Simulation summary

SiO₂/Si(110), Si atom (bonded to 1 O at 1.72 Å, 1 H at 1.73 Å and 3 Si at 2.32 to 2.36 Å; bonded to the added H; 1.2 Å into the Si from the interface) at interstitial H (charge -1; 2.6 Å into the Si from the interface) in a stack; HSE06 ΔSCF (remark: atoms' shifts narrowly missed their lab check; one small model of the interface; the frozen core made Si's shifts 12% too large in test molecules); core-level Si 2p binding-energy shift (relative to the same atom without the defect): -1.07 eV